Calculations on grain boundary diffusion of Pt along the Σ5 (310)[001] symmetric tilt grain boundary in fcc Rh with GGA-PBEsol (remark: the same calculation in r2SCAN missed its lab check; may depend on the cell's width) yield an activation energy for migration of the Pt interstitial or interstitialcy along [001] of 0.53 eV.